First-principles data

optPBE-vdW gives YKSTe in R3m a heat of formation of -1.72 eV atom⁻¹.
HSE06 hybrid DFT gives tetragonal SnHf2 in I4/mmm, tetragonal a heat of formation of -0.36 eV atom⁻¹.